Computed values

According to BEEF-vdW on rescaled rev-vdW-DF2 geometries, Ge at one Si site 5.1 Å deep in the Si-terminated C49-TiSi2(021) slab (b the longest axis and a the shortest) (remark: the same calculation in rev-vdW-DF2 missed its lab check on pure metals; the real surface would probably be partly covered by its own adatoms) has a ΔE_sub (Ge from Ge(s), Si to Si(s)) of 0.39 eV. According to r²SCAN+rVV10, the Zr monomer at an A step (square microfacet) on Cu(111) (remark: this method missed its lab check on metal adatoms; the adatom is metastable, as it's lower once it enters or rearranges the surface) has an atomic adsorption energy at the ascending step edge, relative to the free atom (negative if bound) of -5.271 eV. At the PBEsol ΔSCF on r²SCAN+rVV10 geometries level, a surface Si atom (bonded to C and 2 Si, and to O of the adsorbate; 1.8 Å below the adsorbate-free surface's top heavy atom; one of 2 alike) beside reacted RuO4 (split into HORu (with H from the slab, on C) and 3 × O (on Si)) on CH3/Si(111) (1 ML, atop) (adsorption density 0.87 nm⁻²) (remark: its lab check passed, but had no case like this; other products may be lower) shows a Si 2p3/2 core-level binding energy (CLBE, from the surface's pre-adsorption vacuum level, aligned to one measured peak) of 103.82 eV and a Si 2p3/2 BE shift from the substrate signal of 0.62 eV. At the RPBE//rev-vdW-DF2 level, cleavage of hydrogen from surface-bound AlHI2, with AlI2 and H both staying adsorbed, on NiAl(100) terminated by aluminum shows an activation energy from the adsorbed reactant of 0.17 eV and a saddle-point energy with respect to the gaseous reactant of -1.80 eV. According to ωB97M-V/SMD//B3LYP-D4 with 12 explicit outer waters, aqueous [Zr(C2H3O2)(OH)2(H2O)5]⁺ (dodecahedral, singlet, ligand bound by 1 carboxyl O; ligand, in any protonation state: acetate) has a Σq_IAO(outer H2O) of 0.25 e. At the HSE06 on r²SCAN geometries level, an O atom (bonded to 4 In; 2.95 Å from the defect) at an O vacancy holding two H (charge 0; as two H on metals; the missing O was bonded to 2 In and 2 Zn; nearest metals Zn at 2.0 Å, In at 2.1 Å, Zn at 2.5 Å, In at 2.7 Å and In at 3.4 Å) in amorphous InZnO_x (In/Zn = 1/1) (remark: such values missed their lab check; a learned potential made the glass; the structure isn't a minimum in HSE06) shows a ¹⁷O C_Q of -1.92 MHz. At the RPBE ΔSCF on r²SCAN+rVV10 geometries level, a W atom (in Cl2OW; bonded to O and 2 Cl, and to 3 Si and 3 Co of the surface) of reacted WOCl4 (split into Cl2OW (on Co and Si), Cl (on Si) and Cl (on Co and Si)) on bare CoSi2(111) slab whose topmost trilayer is Si–Co–Si (adsorption density 0.91 nm⁻²) (remark: not checked against measurements; other products may be lower; less sure for a transition metal in a compound) shows a work-function-corrected W 4f7/2 binding-energy shift (φ of the adsorbate-free surface added) relative to W coordinated by O and 4 Cl in the free WOCl4 molecule of -5.48 eV. According to RPBE ΔSCF on r²SCAN+rVV10 geometries, a surface Ru atom (bonded to 6 Al and 4 Ru, and to 2 C and Ni of the adsorbate; 0.2 Å above the adsorbate-free surface's top heavy atom; one of 2 alike) beside intact adsorbed NiCp2 on pristine RuAl (110) facet (adsorption density 1.00 nm⁻²) (remark: its lab check passed, but had no case like this; partly dissociated, with a bond stretched by over 18%) has a Ru 3d5/2 BE shift from the substrate signal of 0.27 eV. At the PBEsol + Kubo-Greenwood level, manganese atoms randomly occupying molybdenum lattice sites in molybdenum (Im-3m, cubic) (c = 12.0/100 per lattice site, FM starting guess, static ions, averaged over current directions, 1/ρ = 1/ρ_↑ + 1/ρ_↓) (remark: spin mixing could raise it severalfold; functionals differ widely on it; from only two cells) shows a ρ_res of 6.9 μΩ cm and a ratio of residual resistivity ρ0 to defect content of 0.58 μΩ cm per % of sites. According to r²SCAN, an In-on-Al substitution (InAl) in AlCTa2 (P6_3/mmc, hexagonal) has a local magnetic moment on In of 0 μB, a relaxation volume of 5.1 Å3, a closest In-Ta contact of 2.88 Å and a closest In-Al contact of 3.11 Å. At the HSE06 level, Ge on Al's site next to Hf on Al's site in alpha-Al2O3 (R-3c) (charge -1, spin 1/2, about C3 symmetry) shows a total net spin on aluminum atoms of 0.02 electrons, a total net spin on germanium atoms of 0.45 electrons, a total net spin on hafnium atoms of 0.14 electrons and a total net spin on oxygen atoms of 0.39 electrons. At the LAK on r²SCAN geometries level, an In atom (bonded to 6 O; 3.21 Å from the defect) at interstitial H (charge +1; as a hydroxyl; nearest metals Ga at 2.5 Å, In at 2.6 Å, Ga at 2.6 Å, In at 2.6 Å and Ga at 2.7 Å) in amorphous InGaO_x (In/Ga = 1/5) (remark: such values missed their lab check, which had only other elements; a learned potential made the glass) shows a quadrupole coupling constant C_Q of ¹¹⁵In of 217 MHz. At the r²SCAN level, Ti5Si3 (P63/mcm) (Mn5Si3-type structure, in tension along [2-1-10], other stresses relaxed) (remark: run without spin, though a magnetic state lies lower at the highest stress) shows a dilatation at 1% applied strain in tension of 0.5 %, a dilatation at 2.5% applied strain in tension of 1.3 %, a dilatation at 5% applied strain in tension of 2.7 %, a dilatation at 7.5% applied strain in tension of 4.1 %, a dilatation at 10% applied strain in tension of 5.7 % and a dilatation at 12.5% applied strain in tension of 7.2 %. According to DD-r²SCAN, a defect pair of a Sn-on-Ga substitution and a Li-on-Ga substitution (SnGa–LiGa) in α-gallium nitride (ground-state structure at each charge state q) (remark: not checked against measurements) has a transition level ε(0/−) measured from the VBM of 1.12 eV, a pressure coefficient of ε(0/-1) − EV of -7 meV/GPa and a pressure derivative of the (0/-1) level depth below the conduction-band minimum of 45 meV/GPa. According to PBE0-D3(BJ)//ωB97X-D3(BJ), the gas-phase formation of Hf(C2H5)2Cl2 and Zn(C2H5)Cl from Hf(C2H5)Cl3 and Zn(C2H5)2 via ligand exchange (remark: not checked against measurements; the saddle lies below the separated products; a lower saddle may exist; part of the path wasn't followed, so the barrier may be higher) has a Δ‡H at 298 K referenced to the separated reactants (singlet reaction path) of -3.2 kJ mol⁻¹. At the rev-vdW-DF2//r²SCAN+rVV10 level, the etch step *RuO + *F → RuOF(g) (the Ru is an adatom, and takes F from the terrace) on Ru(10-10) with 1.1 F per nm² on its terrace (0.92 nm² cell) (remark: not checked against measurements; its electronic state is in doubt; r2SCAN+rVV10's magnetism here may be an artefact) shows a reaction barrier of 0.42 eV. According to r²SCAN, an In atom (bonded to 5 O; 3.08 Å from the defect) at an O vacancy holding one H (charge -1; as H on metal; the missing O was bonded to 3 In; nearest metals In at 1.8 Å, In at 2.1 Å, In at 2.4 Å, In at 3.4 Å and In at 3.6 Å) in amorphous InZnO_x (In/Zn = 5/1) (remark: not checked against measurements; a learned potential made the glass; it may ionize in a larger cell; metals trap two of the electrons, and in HSE06 such forms are almost never as stable as charge +1; without the cell's charged background, about 0.2 eV higher per unit of positive charge; with the core hole its sign may differ) has an initial-state In 1s core-level shift (CLS) from the mean In binding energy in the defect-free film of 0.10 eV and an In 1s binding energy shift without final-state effects, relative to the same atom in the absence of the defect of -0.01 eV. According to r²SCAN+rVV10//rev-vdW-DF2, the reaction Sc(acac)3* → Sc(CH3C(O)CHC(CH2)O)(acac)2* + H* on Al/Sc-terminated Al3Sc(111) precovered with 15.3 Al per nm² (2.03 nm² cell, acac: acetylacetonate) (remark: the same calculation in rev-vdW-DF2 missed its lab check on clean surfaces' barriers; the surface itself rearranges; the layer rearranges into a higher form than its reference, and a lower one may exist; it binds differently on the clean surface) has a coverage-induced shift of the transition-state energy from its clean-surface value, both relative to the gas phase of 1.47 eV. At the HSE06 level, a defect pair of a substitutional Sn dopant and a substitutional P dopant (SnGe–PGe) in germanium-I (ground-state structure at each charge state q) shows a defect relaxation volume in charge state +1 at EF = E_VBM of 7.0 Å3, a relaxation volume for q = +1, EF at the CBM of 15.1 Å3, a slope of defect formation energy vs. (001) biaxial tensile strain, charge state +1, Fermi level at VBM of -41 meV/% and a strain sensitivity of the charged-state formation energy at the VBM, q = +1, uniaxial tensile stress along [110], signed per unit tensile strain of -20 meV/%. According to HSE06 ΔSCF on r²SCAN+rVV10 geometries, a surface Ga atom (bonded to 3 O, and to O of the adsorbate; level with the adsorbate-free surface's top heavy atom; one of 2 alike) beside reacted H2O2 (split into O2 (on Ga) and 2 × H (on O)) on clean (010) surface of β-Ga2O3 (adsorption density 0.73 nm⁻²) (remark: its lab check passed, but had no case like this; the surface is metastable, as it has a lower form; its calibration, in a metal, may not carry over; other products may be lower) has a Ga 2p3/2 core-level binding energy (CLBE, from the surface's pre-adsorption vacuum level, aligned to one measured peak) of 1123.53 eV. At the HSE06 ΔSCF on r²SCAN geometries level, an In atom (with a share of the trapped electrons; neighbours O at 2.17, 2.24, 2.31, 2.40 and 2.61 Å; nearest metal Zn at 2.62 Å; 2.95 Å from the defect) at interstitial H (charge -1; as a hydroxyl; nearest metals Zn at 2.4 Å, Ga at 2.4 Å, In at 2.7 Å, Zn at 2.8 Å and Zn at 2.8 Å) in amorphous In-Ga-Zn oxide (In:Ga:Zn = 1:3:2) (remark: not checked against measurements; a learned potential made the glass; metals trap two of the electrons, and in HSE06 such forms are almost never as stable as charge +1; without the cell's charged background, about 0.2 eV higher per unit of positive charge) shows an In 3d core-level shift (CLS) from the mean In binding energy in the pristine film of -0.69 eV. According to binary-encounter-Bethe (BEB) theory on G0W0 levels//ωB97X-D3(BJ), gaseous MoO2Br (name: bromodioxomolybdenum) (remark: not checked against measurements) has a total ionisation cross section σ_ion for 70 eV electrons of 11.3 Å², a total ionisation cross section σ_ion for 100 eV electrons of 11.2 Å², a total ionisation cross section σ_ion for 200 eV electrons of 9.16 Å², a total ionisation cross section σ_ion for 500 eV electrons of 5.53 Å² and a total ionisation cross section σ_ion for 1000 eV electrons of 3.39 Å². According to ωB97X-D3(BJ), the gas-phase TS for protolytic formation of SiH2BrN(CH3)2 from SiH3N(CH3)2 and HBr with release of H2 (S = 0 pathway) has a distance between the Si and H atoms of the bond being broken of 1.76 Å, a Mayer bond order (MBO) of the Si–H bond being broken of 0.35, a distance between the H and Br atoms of the bond being broken of 1.94 Å, a Mayer bond order (MBO) of the H–Br bond being broken of 0.23, a d(Si–Br) of the forming bond of 2.74 Å and a Mayer bond order of the developing silicon–bromine bond of 0.52. At the GGA-PBEsol level, cubic zinc-blende AlN with 8.33% of the cations substituted by B and 8.33% by Y (fully relaxed Al40B4Y4N48 supercell, one special quasi-random structure) (remark: not checked against measurements) shows a lattice constant a of 4.385 Å. At the ωB97X-D3(BJ) level, the activated complex through which H2O oxidatively adds to Ir(CH2CHCH2)(CO)2 in the gas phase to yield IrH(CH2CHCH2)(OH)(CO)2 (S = 0 pathway) shows a distance between the O and H atoms of the bond being broken of 1.42 Å, a Mayer bond order (MBO) of the O–H bond being broken of 0.33, a d(Ir–O) of the forming bond of 2.19 Å, a Mayer bond order of the developing iridium–oxygen bond of 0.47, a d(Ir–H) of the forming bond of 1.64 Å and a Mayer bond order of the developing iridium–hydrogen bond of 0.60. At the PBEsol ΔSCF on HSE06 geometries level, a Si atom (bonded to 3 O at 1.62 Å and 1 N at 1.67 Å; bonded to the added N; 3.2 Å into the amorphous SiO2 from the interface) at an O vacancy with added N (charge -1; 1.7 Å into the amorphous SiO2 from the interface) in a stack of amorphous SiO2 on amorphous InGaZnO4 (model 2) (remark: atoms' shifts narrowly missed their lab check; one small model of the interface; the frozen core made Si's shifts 12% too large in test molecules) shows a Si 2p CLS vs. the same atom with the defect absent of -0.23 eV, a Si 2p binding-energy shift excluding final-state screening, vs. the same atom with no defect of -0.13 eV and a ΔEB^final(Si 2p), screening term only, vs. the same atom without the defect of -0.10 eV. At the HSE06 level, Zr on Se's site in free-standing monolayer 2H-WSe2 (remark: not checked against measurements) shows a neutral formation energy from hcp Zr and solid Se of 2.52 eV. According to r²SCAN, a Ce-on-Be substitution (CeBe) in wurtzite beryllium oxide has a shortest Ce–O separation, defect charge -1 of 2.16 Å, a Ce off-site displacement, q = -1 of 0.23 Å, a shortest Ce–O separation, defect charge -2 of 2.16 Å, a Ce off-site displacement, q = -2 of 0.26 Å, a shortest Ce–O separation, defect charge -3 of 2.17 Å and a Ce off-site displacement, q = -3 of 0.33 Å. According to r²SCAN molecular dynamics, the recoil ejection of O from the surface of bare bixbyite Y2O3(111) (kick 25° from the outward normal at a random open azimuth to the O atom, which has 3 O-Y bonds to the surface and is outermost, 1.94 nm² cell at 0 K, one trajectory after a recoil of 12.43 eV) has a height gained by the oxygen atom after 52.48 fs of 3.54 Å and a height gained by the oxygen atom after 64.73 fs of 4.04 Å. According to harmonic transition-state theory on r²SCAN+rVV10//rev-vdW-DF2, the reaction Rh(hfac)(CO)2* → Rh(CO)2* + hfac* on Rh(211) precovered with 5.6 Al per nm² (1.78 nm² cell, hfac: hexafluoroacetylacetonate) (remark: the same calculation in rev-vdW-DF2 missed its lab check on clean surfaces' barriers; it may split as it lands; the slab's lower magnetic state isn't used; may be too fast, as any rise to the separated fragments isn't counted; DFT didn't follow the whole path) has a decadic logarithm of the forward rate coefficient in s⁻¹ at 200 °C of -7.6, a decadic logarithm of the forward rate coefficient in s⁻¹ at 300 °C of -4.0 and a decadic logarithm of the forward rate coefficient in s⁻¹ at 400 °C of -1.4. According to r²SCAN, a defect pair of a Mg-on-Zr substitution and a Cl-on-O substitution (MgZr–ClO) in monoclinic zirconia (P2_1/c, monoclinic) (O site (3 × Zr, 2.05–2.16 Å), q = +3) (remark: such values missed their lab check) has an initial-state ΔBE(O 1s) vs. defect-free crystal (single atom at r = 3.3 Å from defect center) of 0.74 eV, an initial-state ΔBE(O 1s) vs. defect-free crystal (single atom at r = 3.6 Å from defect center) of 0.80 eV, an initial-state ΔBE(O 1s) vs. defect-free crystal (single atom at r = 3.7 Å from defect center) of 0.79 eV, an initial-state ΔBE(O 1s) vs. defect-free crystal (single atom at r = 3.9 Å from defect center) of 0.96 eV, an initial-state ΔBE(O 1s) vs. defect-free crystal (single atom at r = 4.0 Å from defect center) of 0.51 eV and an O 1s binding energy shift from the defect-free crystal in the initial-state approximation, for one atom 4.1 Å from the defect centre (lower value of 2 site types at this distance) of 0.41 eV. According to HSE06 on r²SCAN geometries, an O atom (bonded to 1 In and 2 Zn; to 2 In and 2 Zn without the defect; 1.66 Å from the defect) at interstitial H (charge +1; as a hydroxyl; nearest metals Zn at 2.3 Å, Zn at 2.5 Å, In at 2.8 Å, In at 2.8 Å and In at 3.0 Å) in amorphous InZnO_x (In/Zn = 1/3) (remark: such values missed their lab check; a learned potential made the glass; includes a lasting rearrangement of the glass) has a ¹⁷O C_Q of 3.86 MHz.